First-principles data

According to r²SCAN, Cl diffusion along the Σ5 (310)[001] symmetric tilt grain boundary in fcc Ag (remark: this method missed its lab check) has a diffusion barrier of the Cl_AgV_Ag pair along [001] of 0.71 eV, a diffusion barrier of the Cl_AgV_Ag pair along [1-30] of 0.82 eV, an E_m(Cl_i) along [001], interstitial or interstitialcy of 0.42 eV and an E_m(Cl_i) along [1-30], interstitial or interstitialcy of 0.65 eV.